Computed values

The reaction MoOCl4 → MoOCl3* + Cl* on a-Al2O3 (F coverage: 7.2 nm⁻²) (surface cell area 1.11 nm²) was studied in HSE06-D3(BJ)//r²SCAN+rVV10 (remark: r2SCAN+rVV10 missed its lab check on barriers; includes a rearrangement of the surface; one patch of a glass that a learned potential made; the slab has a lower form), where its surface reaction barrier starting from the adsorbed state equals 0.41 eV.

Interstitial O in Ni3Si in Pm-3m (most stable site, O next to 1 Si and 3 Ni, O taken from H2O with release of H2) was studied in r²SCAN+rVV10 on rescaled r²SCAN geometries (remark: not checked against measurements), where its energy of solution ΔE_sol (ZPE not included) equals 3.43 eV and its solution energy E_sol with r²SCAN ZPE equals 3.24 eV.

Within r2SCAN, an O atom (bonded to 1 In and 2 Ga; 1.86 Å from the defect) at interstitial H (charge +1; as a hydroxyl; nearest metals Ga at 2.6 Å, In at 2.6 Å, Ga at 2.7 Å, In at 2.8 Å and In at 3.0 Å) in amorphous mixed oxide of indium, gallium and zinc in the atomic proportions 2:3:1 (remark: not checked against measurements; a learned potential made the glass; without the cell's charged background, about 0.2 eV higher per unit of positive charge; with the core hole its sign may differ) is found to have an initial-state contribution to the O 1s binding energy shift from the average over O atoms in the defect-free film of 0.37 eV and an initial-state contribution to the O 1s binding energy shift, referenced to the same atom with no defect present of 0.09 eV.

An In atom (bonded to 6 O at 2.02 to 2.45 Å) in InGaZnO4 (amorphous, quench rate = 3 K/ps) (defect-free quenched configuration #7) was studied in r2SCAN (remark: such values missed their lab check, which had only other elements; a learned potential made the glass), where its ¹¹⁵In NQCC (C_Q) equals 179 MHz and its η_Q equals 0.88.